DFT results

r2SCAN predicts that Ag<sub>5</sub>Cu<sub>3</sub> [#123] (-0.75% uniaxial strain along [110]) has a lattice constant a of 2.858 Å, a lattice constant c of 14.78 Å, a density of 10.04 g/cm³, a mean distance to the nearest neighbour of 2.665 Å, a shortest distance from Ag to its first shell of neighbours of 2.690 Å and a longest distance from Ag to its first shell of neighbours of 3.184 Å. r2SCAN gives VRuPt2 [P4/mmm] (remark: doubtful) a lattice constant a of 3.793 Å, a lattice constant c of 3.956 Å, a density of 15.82 g/cm³, a mean distance to the nearest neighbour of 2.682 Å and a mean distance from Pt to its 12 nearest neighbours of 2.721 Å. HSE06 gives NaAsSe<sub>2</sub> [#160] a lattice constant a of 3.877 Å, a lattice constant c of 21.34 Å, a density of 4.589 g/cm³ and a mean distance to the nearest neighbour of 2.777 Å. r2SCAN predicts that V<sub>6</sub>Ge<sub>2</sub>P [#189] has a lattice constant a of 6.661 Å, a lattice constant c of 3.127 Å, a density of 6.660 g/cm³ and a mean distance to the nearest neighbour of 2.424 Å.